Simulation summary

InGaZnO4 (P2/m, no. 10), O_i-Si_Ga complex, with its cations ordered, in its lowest form at each charge; DD-r2SCAN (remark: the pair may not be bound; the supercell may bias an open shell's anisotropy; not checked against measurements); P_min (q = +2, EF at VBM), lowest principal value of the elastic dipole tensor Pij (P > 0 for expansion) -0.4 eV; intermediate principal component of the defect elastic dipole in charge state +2, Fermi energy at the valence-band maximum, positive for a defect that expands the host 6.1 eV; maximum principal elastic dipole, charge +2, EF − E_VBM = 0 (positive for expansion) 22.6 eV
Ge, H_i-C_Ge complex, in its lowest form at each charge; DD-r2SCAN; lowest principal value of the force dipole tensor at defect charge q = 0 (positive when it dilates the crystal) -9.7 eV; intermediate eigenvalue of the elastic dipole tensor in charge state 0 (positive for lattice expansion) -9.7 eV; maximum eigenvalue of the elastic dipole tensor Pij for q = 0 (positive = expansive) 5.6 eV
BN (F-43m), interstitial N, in its lowest form at each charge; DD-r2SCAN (remark: not checked against measurements); P_min (q = -1, EF at VBM), lowest principal value of the elastic dipole tensor Pij (P > 0 for expansion) 18.6 eV; intermediate principal component of the defect elastic dipole in charge state -1, Fermi energy at the valence-band maximum, positive for a defect that expands the host 18.6 eV; maximum principal elastic dipole, charge -1, EF − E_VBM = 0 (positive for expansion) 51.1 eV
rutile SnO2, Cu_Sn, in its lowest form at each charge; HSE06 hybrid DFT (remark: the spin is unsure; the supercell may bias an open shell's anisotropy; not checked against measurements); lowest principal value of the force dipole tensor at defect charge q = 0 (positive when it dilates the crystal) -9.2 eV; intermediate eigenvalue of the elastic dipole tensor in charge state 0 (positive for lattice expansion) -5.7 eV; maximum eigenvalue of the elastic dipole tensor Pij for q = 0 (positive = expansive) -1.0 eV
Si, Sn_Si-C_Si complex, in its lowest form at each charge; r2SCAN meta-GGA; lowest principal value of the force dipole tensor at defect charge q = 0 (positive when it dilates the crystal) -8.1 eV; intermediate eigenvalue of the elastic dipole tensor in charge state 0 (positive for lattice expansion) -8.1 eV; maximum eigenvalue of the elastic dipole tensor Pij for q = 0 (positive = expansive) -6.0 eV
hexagonal La2O3, V_La-N_O complex, in its lowest form at each charge; HSE06 hybrid DFT (remark: not checked against measurements); P_min (q = +2, EF at VBM), lowest principal value of the elastic dipole tensor Pij (P > 0 for expansion) 2.9 eV; intermediate principal component of the defect elastic dipole in charge state +2, Fermi energy at the valence-band maximum, positive for a defect that expands the host 3.8 eV; maximum principal elastic dipole, charge +2, EF − E_VBM = 0 (positive for expansion) 8.8 eV
wurtzite GaN (P63mc), Sb on Ga's site, in its lowest form at each charge; DD-r2SCAN (remark: not checked against measurements); P_min (q = +1, EF at VBM), lowest principal value of the elastic dipole tensor Pij (P > 0 for expansion) 9.1 eV; intermediate principal component of the defect elastic dipole in charge state +1, Fermi energy at the valence-band maximum, positive for a defect that expands the host 13.0 eV; maximum principal elastic dipole, charge +1, EF − E_VBM = 0 (positive for expansion) 14.3 eV
monoclinic ZrO2 (P21/c), interstitial H next to interstitial O, in its lowest form at each charge; HSE06 hybrid DFT (remark: not checked against measurements); P_min (q = -1, EF at VBM), lowest principal value of the elastic dipole tensor Pij (P > 0 for expansion) 2.3 eV; intermediate principal component of the defect elastic dipole in charge state -1, Fermi energy at the valence-band maximum, positive for a defect that expands the host 5.5 eV; maximum principal elastic dipole, charge -1, EF − E_VBM = 0 (positive for expansion) 8.2 eV
alpha-quartz SiO2, F_i-B_Si complex, in its lowest form at each charge; DD-r2SCAN (remark: the supercell may bias an open shell's anisotropy; not checked against measurements); P_min (q = -1, EF at VBM), lowest principal value of the elastic dipole tensor Pij (P > 0 for expansion) -2.0 eV; intermediate principal component of the defect elastic dipole in charge state -1, Fermi energy at the valence-band maximum, positive for a defect that expands the host 2.1 eV; maximum principal elastic dipole, charge -1, EF − E_VBM = 0 (positive for expansion) 3.8 eV
ferroelectric orthorhombic HfO2, vanadium in an interstitial position, in the lowest form on its migration path; DFT (PBEsol) (remark: depends on the cell's size; the supercell may bias an open shell's anisotropy; not checked against measurements); P_min (q = +2, EF at VBM), lowest principal value of the elastic dipole tensor Pij (P > 0 for expansion) 15.9 eV; intermediate principal component of the defect elastic dipole in charge state +2, Fermi energy at the valence-band maximum, positive for a defect that expands the host 18.8 eV; maximum principal elastic dipole, charge +2, EF − E_VBM = 0 (positive for expansion) 32.6 eV
HfZrO4 (Pc, no. 7), Rh_Hf, an ordered alloy, in its lowest form at each charge; r2SCAN meta-GGA (remark: the supercell may bias an open shell's anisotropy; not checked against measurements); P_min (q = +1, EF at VBM), lowest principal value of the elastic dipole tensor Pij (P > 0 for expansion) -6.5 eV; intermediate principal component of the defect elastic dipole in charge state +1, Fermi energy at the valence-band maximum, positive for a defect that expands the host 0.5 eV; maximum principal elastic dipole, charge +1, EF − E_VBM = 0 (positive for expansion) 7.4 eV
3C-SiC (F-43m, no. 216), O_i, in the lowest form on its migration path; DFT (PBEsol) (remark: depends on the cell's size; not checked against measurements); lowest principal value of the force dipole tensor at defect charge q = 0 (positive when it dilates the crystal) 2.6 eV; intermediate eigenvalue of the elastic dipole tensor in charge state 0 (positive for lattice expansion) 5.3 eV; maximum eigenvalue of the elastic dipole tensor Pij for q = 0 (positive = expansive) 33.2 eV